DFT results

tetragonal NbLi4O4 [I4/m, #87] (uniaxial [100] strain of -3%) was studied in DFT-PBEsol (remark: doubtful), where its density of states within about 0.2 eV of the Fermi level equals 0.029 states/eV per atom.